formula, case, functional, W–Cl bond length [Å], W–O distance (terminal oxo) [Å], d_min(W–OH) [Å], longest W–OH bond length [Å], distance between tungsten and the coordinated water oxygen [Å]
aqueous species WOCl(OH)₃(H₂O)⁻, "spin doublet, distorted octahedral coordination", B3LYP-D4/C-PCM with no outer waters, 2.464, 1.730, 1.975, 1.998, 2.495